First-principles data

PdMnTe2Se2 [P2/m]
functional: PET-OMat-S (machine-learned potential)
formation energy: -0.3 eV/atom

GaB5N3P3 [P-6m2]
functional: rev-vdW-DF2
formation energy: 0.1 eV/atom

In3Al3PAs5 [P3m1]
functional: PBE+D3
remark: doubtful: it includes the strain energy of another functional's geometry
formation energy: -0.3 eV/atom

CsSnF3 [Pm-3m]
functional: DFT (PBEsol)
formation energy: -2.4 eV/atom

Ta6PtAl [Pm-3]
functional: DFT (PBEsol)
formation energy: -0.3 eV/atom

BaGa2H2 [P-3m1]
functional: r2SCAN meta-GGA
formation energy: -0.6 eV/atom

GeAl2HfO6 [P4/mmm]
functional: DFT (PBE)
formation energy: -2.4 eV/atom

GaCo6InN2 [P4/mmm]
functional: PET-OMat-S (machine-learned potential)
formation energy: -0.1 eV/atom

SnZr2MoS8 [P3m1]
functional: optB88-vdW
formation energy: -1.2 eV/atom

Nd2FeHgGe2 [Pnma]
functional: DFT (PBE)
formation energy: -0.5 eV/atom

Nb6CN2 [P312]
functional: DFT (PBEsol)
formation energy: -0.9 eV/atom

SrMg2 [P63/mmc]
functional: DFT-LDA
formation energy: -0.1 eV/atom
experiment: formation enthalpy = -21.3 kJ/mol (MgZn2 type (C14), 298 K)

BaPbTi2O6 [Cm]
functional: WC
remark: doubtful: it includes the strain energy of another functional's geometry
formation energy: -2.8 eV/atom

SnCdSeTe [P4/nmm]
functional: PET-OMat-S (machine-learned potential)
remark: doubtful: it includes the strain energy of another functional's geometry
formation energy: -0.4 eV/atom

B6AsSb5 [P3m1]
functional: AM05
remark: doubtful: it includes the strain energy of another functional's geometry
formation energy: 0.3 eV/atom

CoPbH3 [Cmcm]
functional: DFT-LDA
formation energy: 0.1 eV/atom

Cd2ZnO3 [P4mm]
functional: rev-vdW-DF2
formation energy: -1.0 eV/atom

CoNiAl5 [Cm]
functional: r2SCAN meta-GGA
remark: doubtful: it includes the strain energy of another functional's geometry
formation energy: -0.2 eV/atom

KTiSSe [Pmm2]
functional: DFT-LDA
formation energy: -1.1 eV/atom

BaHfH6 [C2/m]
functional: RPBE
formation energy: -0.3 eV/atom

La2Si2O7 [Fd-3m]
functional: r2SCAN+rVV10
formation energy: -3.2 eV/atom

ZrTaVSi6 [P2]
functional: r2SCAN meta-GGA
formation energy: -0.4 eV/atom

Sb5Sn [R32]
functional: DFT (PBE)
remark: doubtful: it includes the strain energy of another functional's geometry
formation energy: 0.2 eV/atom

AlB7N8 [Cm]
functional: WC
remark: doubtful: it includes the strain energy of another functional's geometry
formation energy: -1.3 eV/atom

Sc4Al3Ru [Im-3m]
functional: DFT (PBE)
formation energy: -0.5 eV/atom

TaW6Mo [R-3m]
functional: LAK
formation energy: 0.0 eV/atom

Hf2SC MAX phase
functional: DFT-LDA
remark: doubtful: it includes the strain energy of another functional's geometry
formation energy: -1.6 eV/atom

murdochite-type Mg6MnO8
functional: DFT (PBEsol)
remark: doubtful: it includes the strain energy of another functional's geometry
formation energy: -2.6 eV/atom

TaPF [Cmmm]
functional: r2SCAN meta-GGA
remark: doubtful: it includes the strain energy of another functional's geometry
formation energy: -1.2 eV/atom

LuCo6Ge6 [P6/mmm]
functional: DFT (PBE)
formation energy: -0.3 eV/atom

Mn2CoNi [Pmmm]
functional: PET-OMat-S (machine-learned potential)
formation energy: 0.0 eV/atom

TbCoSi [Pnma]
functional: DFT (PBE)
formation energy: -0.7 eV/atom